Compound & Symmetry & Case & Method & Remark & Result & expt. \\
\hline
rhombohedral Ga$_2$Sc$_3$Y$_3$N$_8$ & #160 & - & AM05 & doubtful: it includes the strain energy of another functional's geometry & E$_f$ -1.34 eV per atom & - \\
Sc3Ni2Cu & P-3m1 & - & MACE-MPA-0 (machine-learned potential) & without LO-TO splitting & maximum zone-center phonon frequency (no LO-TO splitting) 210 1/cm & - \\
PdSi & Pm-3m & - & DFT (PBEsol) & - & E$_f$ -0.36 eV per atom & PdSi (Pnma): formation enthalpy -54 kJ/mol \\
tetragonal Re$_3$Ge & #139 & - & PET-OMat-S (machine-learned potential) & - & lowest optical phonon frequency at Γ (imaginary shown as negative) -76.45 1/cm & - \\
cubic tetramanganese nitride (Mn$_4$N) & #221 & +1.6% uniaxial strain along [111] & hybrid DFT (HSE06) & - & magnetic moment per atom 3.07 μB/atom & unstrained Mn4N (ε, Pm-3m): saturation moment per atom 0.23 μB (extrapolated to 0 K) \\
N2O & Pnma & +2.25% shear strain between [001] and [100] & rev-vdW-DF2 & doubtful: the differences between the cells may be largely numerical noise or rounding & m$_e$* 1.87 m_0 & - \\
LaPtAlGe & Cmcm & +2% uniaxial strain along [010], other dimensions held & DFT (PBEsol) & - & near-Fermi-level density of states (DOS, window half-width ≈ 0.2 eV) 0.634 states/eV per atom; total energy per atom referenced to zero strain 3.974 meV per atom; uniaxial stress (+ tensile, − compressive) 3.088 GPa & - \\
hexagonal InCu$_6$Pt & #187 & at 10 GPa & DFT (r2SCAN) & - & cell volume per atom 12.4 A^3/atom & - \\